Computed values

crystal & symmetry & case & functional & remark & result \\
\hline
FeZr6As2 & P31m & Ge dopant on an As site, 1 out of 6 & r2SCAN & - & density of states within about 0.4 eV of the Fermi level 0.894 states/eV per atom \\
Mg2Rh & P-62m & (10-10) surface, 12.9 Å film & HSE06 & - & density of states within about 0.2 eV of the Fermi level 0.254 states/eV per atom \\
Pb3CdSnS5 & R3m & (11-20) surface, 8.2 Å film & mBEEF & - & ionization energy 5.02 eV \\
Pd2CuAl3 & P-3m1 & - & PBEsol & - & lattice constant a 4.262 Å; lattice constant c 5.231 Å \\
CuPdRhTi & Pmmm & neutral Ti on the Cu site, 32 atoms per supercell, pure elements as reference & AM05 & doubtful: it includes the strain energy of another functional's geometry & defect formation energy 0.17 eV \\
Bi2SeO6 & Ccce & (110) slab, 8.0 Å slab & SevenNet-0 (machine-learned potential) & - & surface energy 0.20 J/m2 \\
NiTa8 & I4/mmm & - & PET-OMat-S (machine-learned potential) & - & energy of formation -0.04 eV/atom \\
stannite-type SnZnCu2S4 & - & Rh dopant on a Zn site, 1 out of 4 & TM & doubtful: it includes the strain energy of another functional's geometry & substitution energy 2.14 eV \\
BiAgBa & P63/mmc & As dopant on a Bi site, 1 out of 8 & r2SCAN & - & lattice constant a 4.938 Å; lattice constant c 9.309 Å; mean distance from the doped site to its 3 nearest neighbours 2.680 Å; change in volume per atom -2.057 % \\
ZnLaMg & P-62m & (10-10) slab, 19.1 Å slab & PBEsol & - & density of states within about 0.2 eV of the Fermi level 1.002 states/eV per atom \\
ZnCuNiRh & F-43m & (110) slab, 8.2 Å slab & PBEsol & - & net moment 0.16 μB/atom \\
CdMg2N2 & I4/mmm & - & PET-OMAD-S (machine-learned potential) & - & bulk modulus 111 GPa \\
Y2Au3Al4Sn & P-4m2 & neutral Al vacancy (site 1 of 3), 40-atom cell & r2SCAN & - & mean outward shift of the defect site's first shell of neighbours -0.025 Å; largest shift of a host atom 0.040 Å \\
Cr3Nb2Si & R-3m & neutral Cr on the Nb site, 24-atom host supercell & PBEsol & - & density of states within about 0.4 eV of the Fermi level 0.744 states/eV per atom; net spin moment of the cell 0.097 μB; largest spin moment on one atom 0.166 μB; spin polarisation near the Fermi level 6.15 % \\
Zn2Fr2Te3 & C2/m & - & PET-MAD-S 1.6 (machine-learned potential) & - & bulk modulus 18 GPa \\
HgZn2Te3 & Pm & Al substituting for Zn (site 4 of 4), 1 in 8 & PET-MAD-S 1.6 (machine-learned potential) & - & substitution energy 0.18 eV \\
SnCo3Nb2 & - & (10-10) thin film, about 9 Å thick, orientation given in the ordered crystal's axes, with nickel in place of the outermost cobalt & HSE03+SOC & - & density of states within about 0.2 eV of the Fermi level 0.676 states/eV per atom \\
AlRu3Nb2 & P4/mmm & - & MACE-MPA-0 (machine-learned potential) & - & volume 15.2 Å³/atom \\
PtTe2 & P63mc & ultrathin sheet, 1 ML & LDA & - & ionization energy 4.91 eV \\
W4Ta & I4/m & - & r2SCAN & - & volume 16.2 Å³/atom \\
BiCuBaSe3 & P21/m & - & PBEsol & - & elastic Debye temperature 207.5 K \\
NiPdGe & P-62m & (10-10) slab, 21.5 Å slab & HSE12s & - & density of states within about 0.2 eV of the Fermi level 0.225 states/eV per atom \\
beta-Cu3Ti & - & (100) slab, 4.3 Å slab & HSE06 & doubtful: it includes the strain energy of another functional's geometry & surface energy 1.56 J/m2 \\
AlGaAsSb & R3m & (11-20) slab, 10.4 Å slab & HSE03 & - & electron affinity 4.14 eV \\
Al3PAs2 & I-4m2 & (100) slab, 4.0 Å slab & BLYP & - & theoretical band gap 2.10 eV \\
NiPt2Fe2Mn & P4/mmm & - & SevenNet-0 (machine-learned potential) & not the ground state & energy of formation 0.05 eV/atom \\
Hf5ZrP2As2 & Amm2 & - & PBEsol & - & density of states within about 0.4 eV of the Fermi level 0.559 states/eV per atom; energy of mixing from Hf3PAs and Zr3PAs in the Cmcm structure 4.613 meV/atom \\
Pd2HfSr & P4/mmm & - & MACE-MPA-0 (machine-learned potential) & - & elastic constant C44 25.40 GPa; Poisson's ratio (Hill average) 0.288; longitudinal speed of sound in a polycrystal 3.489 km/s; transverse speed of sound in a polycrystal 1.904 km/s; elastic Debye temperature 225.5 K \\
ZnCd2S2Se & R3 & I dopant on a Se site (next to 4 Cd), 1 out of 4 & r2SCAN & - & theoretical widest gap near the Fermi level 1.195 eV; theoretical gap between filled and empty levels 0.000 eV \\
PtHf2Se4Te2 & Cm & ultrathin sheet, 1 ML & HSE06+D3 & - & theoretical band gap 0.77 eV \\
MgCoF5 & C2/c & - & r2SCAN+rVV10 & not the ground state & largest spin moment on one atom 3.186 μB \\
InAlP2 & Pmm2 & neutral P vacancy (site 5 of 6), 24-atom cell & r2SCAN & - & mean outward shift of the defect site's first shell of neighbours -0.148 Å; largest shift of a host atom 0.503 Å \\